Simulation summary

Calculations on NdZnPO (#166) (temperature: 600, doping: 20) with r2SCAN yield a ratio of the best axis's power factor to that of a mix of grains, with holes of 1.49.
With r2SCAN, we obtain for rhombohedral cadmium monouranate (temperature: 600, doping: 20) a ratio of the best axis's power factor to that of a mix of grains, with holes of 1.07.
Calculations on NdN (Fm-3m) (temperature: 600, doping: 20) with r2SCAN (remark: 4f levels left out) yield a ratio of the best axis's power factor to that of a mix of grains, with holes of 1.00.
With r2SCAN, we obtain for NdCuOTe (#129) (temperature: 600, doping: 20) a ratio of the best axis's power factor to that of a mix of grains, with holes of 1.47.